Simulation summary

Within HSE06 ΔSCF on r2SCAN+rVV10 geometries, a Cl atom (bonded to Zr; one of 2 alike) of intact adsorbed ZrCl4 on bare Si(100) in the p(2×2) buckled-dimer reconstruction (adsorbed at a surface density of 0.85 × 10¹⁴ per cm²) (remark: its lab check passed, but had no case like this; partly dissociated, with a bond stretched by over 18%; at best metastable, as a reacted form is lower) is found to have a core-level Cl 2p3/2 binding energy (from the vacuum level of the adsorbate-free surface, calibrated to one measured line) of 203.10 eV.
A Cl atom (bonded to Si; accepting an H bond from O; one of 2 alike) of intact adsorbed Si(nPr)Cl3 on amorphous Al2O3 with 7.2 OH groups/nm² (adsorbed at a surface density of 0.90 × 10¹⁴ per cm²) was studied in HSE06 ΔSCF on r2SCAN+rVV10 geometries (remark: its lab check passed, but had no case like this; one small patch, and a learned potential made the glass; the surface is metastable, as it has a lower form; at best metastable, as a reacted form is lower; a bond of the surface opens), where its core-level Cl 2p3/2 binding energy (from the vacuum level of the adsorbate-free surface, calibrated to one measured line) equals 203.50 eV.
Within PBEsol ΔSCF on r2SCAN+rVV10 geometries, a Cl atom (bonded to 3 Ir of the surface) of the adsorbed product of the step TaCl5 → TaCl4* + Cl* on clean Ir(111) surface (adsorbed at a surface density of 0.98 × 10¹⁴ per cm²) (remark: its lab check passed, but had no case like this; the product may have lower forms) is found to have a core-level Cl 2p3/2 binding energy (from the Fermi level, calibrated to one measured line) of 198.86 eV.
Within PBEsol ΔSCF on r2SCAN+rVV10 geometries, a Cl atom (in Cl5Ta; bonded to Ta, and to Si of the surface) of reacted TaCl5 (inserted into a surface Si-O bond) on dehydrated amorphous SiO2 surface exposing strained silicon atoms and bearing 1.4 free OH groups per square nanometer (adsorbed at a surface density of 0.69 × 10¹⁴ per cm²) (remark: its lab check passed, but had no case like this; one small patch, and a learned potential made the glass; the surface is metastable, as it has a lower form; other products may be lower) is found to have a core-level Cl 2p3/2 binding energy (from the vacuum level of the adsorbate-free surface, calibrated to one measured line) of 206.07 eV.
Within r2SCAN ΔSCF on r2SCAN+rVV10 geometries, a Cl atom (bonded to 3 Ru of the surface; one of 2 alike) of reacted PCl3 (split into ClP (on O and Ru) and 2 × Cl (on Ru)) on 0.25 ML O(hcp)/Ru(0001)-(2×2) (adsorbed at a surface density of 0.99 × 10¹⁴ per cm²) (remark: its lab check passed, but had no case like this; other products may be lower) is found to have a core-level Cl 2p3/2 binding energy (from the Fermi level, calibrated to one measured line) of 198.42 eV.